{"formula": "orthorhombic intermetallic VPd4Au3", "sg": "Fmmm", "xc": "vdW-DF2", "remark": "doubtful: it includes the strain energy of another functional's geometry", "heat of formation [eV atom⁻¹]": 0.0}
{"formula": "CoPt7", "sg": "Fm-3m", "case": "+2% biaxial strain in the (001) plane, other dimensions held", "xc": "HSE06", "spin polarization ratio near the Fermi energy [%]": -20.92, "largest single-site spin moment (m_max) [Bohr magnetons]": 2.550}